Simulation summary

[DD-r2SCANH] YAlO3 in Pnma, +2.4% uniaxial strain along [100], other dimensions held: calculated smallest direct gap = 8.661 eV